DFT results

[SevenNet-0 (machine-learned potential)] CuAl2-type FeZr₂, neutral Fe self-interstitial, Fe-rich environment, 24 atoms per supercell: formation energy = 0.52 eV